Formula & Case & Method & Remark & Result \\
\hline
amorphous HfO2 with 6.7 OH per nm² & reaction [C3H4F3S]* + HfCl4 → Cl* + [C3H4F3S]HfCl3 at a full inhibitor layer of CF3C2H4SH (bound by CF3C2H4SH + OH* → C3H4SF3* + H2O; 3.3 per nm²), 1.19 nm² cell, gas at 10 Pa & transition-state theory on ωB97M-V//r2SCAN+rVV10 & not checked against measurements; from a constrained structure, not a true saddle; one patch of a glass that a learned potential made; the constraint may raise the top; the products lie above the transition state; with estimated vibrations & common logarithm of the forward reaction rate coefficient (per second, from the adsorbed state) at 250 °C 5.2 \\
bare TiN(100) & reaction HfCl4 → HfCl3* + Cl* at a full inhibitor layer of acetylacetone (enol) (bound by Hacac → C5H7O2* + ½ H2; 3.4 per nm²), 1.78 nm² cell & rev-vdW-DF2//r2SCAN+rVV10 & not checked against measurements; from a constrained structure, not a true saddle; the top may be a constrained point on the way into the layer & apparent barrier (transition state vs. separated reactants) 0.63 eV; ΔE$_{TS}$, inhibited minus uninhibited surface, each at its best site 2.29 eV \\